Calculated properties

Task: estimate the MACE-MPA-0 (machine-learned potential) result for YCu2InO4 [P-3m1].
Answer: softest optical mode frequency at q = 0 (negative if unstable) 41.07 1/cm